| Crystal | Symmetry | Method | net magnetic moment μ [μB/atom] |
|---|---|---|---|
| Pb2MgSe3 | P-3m1 | r²SCAN+rVV10 | 0.00 |